- magnesium rhodium silicide (Mg₂Rh₃Si) [Cmmm], (010)-oriented surface, 6.3 Å film: r2SCAN density of states within about 0.2 eV of the Fermi energy 0.401 states/eV per atom
- Hf₂CS [R3m]: PBEsol E_f -1.43 eV atom⁻¹
- cobalt aluminum silicide (CoAl₂Si₂) [C2/m], (010)-oriented surface, 3.7 Å film: LDA calculated E_g 0.00 eV
- La₅P₄Sb (100) [C2/m], 18.6 Å film: PBEsol density of states within about 0.2 eV of the Fermi energy 0.248 states/eV per atom
- tetragonal WO₃ [P4/ncc], Pt_W, 1 in 8: HSE06 total spin moment per cell 2 Bohr magnetons, highest spin moment of any atom 0.916 Bohr magnetons
- Zr₂VCoCu₂ intermetallic [C2/m]: PET-OMat-S (machine-learned potential) G_Hill 48.99 GPa, Young's modulus E in the Hill approximation 130.6 GPa, ω_max(Γ) of the simulation cell 293.1 cm⁻¹, enthalpy of mixing ΔH_mix from the R-3m end members Zr₂VCo₃ and Zr₂VCu₃ 24.04 meV/atom, isotropic Poisson ratio (VRH) 0.333, polycrystalline longitudinal sound velocity 5.045 km s⁻¹
- MgHfBi intermetallic, (100)-oriented film, about 11 Å thick ({110} on the underlying tetragonal axes), with Cd for the outermost Mg: HISS calculated E_g 0.00 eV
- Ba3Nb4O12 [Im-3m]: LDA (remark: doubtful) density of states within about 0.4 eV of the Fermi energy 0.173 states/eV per atom